crystal & symmetry & system & functional & result \\
\hline
tantalum iron silver oxide TaFeAgO$_{6}$ & No. 149 & at the lattice parameters of TaRuAgO$_{6}$ & rMS-RPBEl & electronic DOS in a window of about ±0.2 eV centered on the Fermi energy 0.384 states/eV per atom; spin polarization ratio near the Fermi energy 29.36 %; highest spin moment of any atom 2.376 Bohr magnetons \\
La3Ru2Ge3 & C2/m & - & HSE06 & electronic DOS in a window of about ±0.2 eV centered on the Fermi energy 0.331 states/eV per atom \\
V$_{3}$Se$_{2}$Te$_{4}$ & No. 156 & spin-polarized, FM & rev-vdW-DF2 & electronic DOS in a window of about ±0.2 eV centered on the Fermi energy 0.612 states/eV per atom; spin polarization ratio near the Fermi energy -14.45 %; highest spin moment of any atom 0.876 Bohr magnetons \\
Ti2NbSiGe5 & C2 & - & MS-PBEl & electronic DOS in a window of about ±0.2 eV centered on the Fermi energy 0.325 states/eV per atom \\
Ti-Ni compound TiNi$_{5}$ & No. 65 & +1.5% (001) biaxial strain & r2SCAN+rVV10 & electronic DOS in a window of about ±0.2 eV centered on the Fermi energy 1.042 states/eV per atom; strain energy 3.705 meV/atom; mean in-plane stress (negative in compression) 3.534 GPa \\
Co-Pt-Ga compound Co$_{2}$PtGa$_{3}$ & No. 123 & - & PBEsol & electronic DOS in a window of about ±0.2 eV centered on the Fermi energy 0.345 states/eV per atom \\
MgCdZn2Te4 & I-4m2 & - & r2SCAN & electronic DOS in a window of about ±0.2 eV centered on the Fermi energy 0.402 states/eV per atom \\
hexagonal Ni$_{3}$Sn & - & pressure: 2 GPa & OFR2 & electronic DOS in a window of about ±0.2 eV centered on the Fermi energy 0.594 states/eV per atom \\